| Crystal | Symmetry | Case | Functional | Remark | Interaction energy of the pair (negative for attraction) [eV] |
|---|---|---|---|---|---|
| Zr5ScNbRh5 | P1 | distant pair | DFT-HSE06 | doubtful: it includes the strain energy of another functional's geometry | -0.127 |
| Nb6PtB7 | P1 | close pair | PET-OMAD-S (machine-learned potential) | - | -0.203 |
| Y2Sc2CdIn11 | Cm | distant pair | DFT-PBEsol | doubtful: the reference from which the result counts may be unsound | -0.093 |
| Ta2Sn4Pt2PSe15 | Pm | intermediate defect pair | DFT-HSE06 | doubtful: it includes the strain energy of another functional's geometry | -0.342 |
| La6Ag6BiSb5 | P321 | intermediate defect pair | DFT-HSE06 | doubtful: it includes the strain energy of another functional's geometry | -0.009 |
| Ni2B2ClF9 | P1 | far pair | vdW-DF-cx | not the ground state; doubtful: it includes the strain energy of another functional's geometry | 0.305 |
| Sr8Cu7Pd | Pmm2 | intermediate defect pair | r2SCAN+SOC | doubtful: it includes the strain energy of another functional's geometry | 0.098 |
| Ag4Hg2Ge2PS7 | Imm2 | dopants on nearby sites | PET-OMAD-S (machine-learned potential) | - | 0.235 |